Calculated properties

Formula  Symmetry  Case  Theory  Result
E-phase TiNiSi  -  under +3.6% shear between [010] and [001]  DFT (r2SCAN)  mean distance to the nearest neighbour 2.364 Å; shortest distance from Ti to its first shell of neighbours 2.559 Å; longest distance from Ti to its first shell of neighbours 2.928 Å
monoclinic CoFCl  No. 11  90° spin spiral  rev-vdW-DF2  mean distance to the nearest neighbour 2.122 Å
V2CrFe  Fm-3m  +1.5% shear strain between [110] and [001]  DFT (r2SCAN)  mean distance to the nearest neighbour 2.463 Å; shortest distance from V to its first shell of neighbours 2.462 Å; longest distance from V to its first shell of neighbours 2.500 Å
tetragonal Sr$_{3}$Zr$_{2}$Se$_{7}$  No. 139  lattice parameters set to Sr$_{3}$Ru$_{2}$Se$_{7}$ values  DFT (r2SCAN)  mean distance to the nearest neighbour 2.686 Å; mean distance from the Zr site to its 5 nearest neighbours 2.458 Å
hexagonal Cs$_{3}$Cl$_{2}$Br  No. 187  uniaxial strain ∥ [0001]: +1.6%, transverse dimensions constant  DFT (PBEsol)  mean distance to the nearest neighbour 3.500 Å; shortest distance from Br to its first shell of neighbours 3.586 Å; longest distance from Br to its first shell of neighbours 3.586 Å
rhombohedral FeZnPb$_{2}$O$_{6}$  No. 146  uniaxial strain ∥ [0001]: +3%, transverse dimensions constant  DFT (r2SCAN)  mean distance to the nearest neighbour 2.070 Å; shortest distance from O to its first shell of neighbours 2.007 Å; longest distance from O to its first shell of neighbours 2.487 Å
monoclinic Ag$_{2}$AuSb$_{4}$  No. 12  lattice parameters set to Ag$_{2}$AuIn$_{4}$ values  DFT (PBEsol)  mean distance to the nearest neighbour 2.777 Å; mean distance from the Sb site to its first shell of neighbours 2.987 Å
rhombohedral Ag$_{3}$NbS$_{3}$Te  No. 160  lattice parameters set to Ag$_{3}$VS$_{3}$Te values  hybrid DFT (HSE06)  mean distance to the nearest neighbour 2.435 Å; mean distance from the Nb site to its 3 nearest neighbours 2.303 Å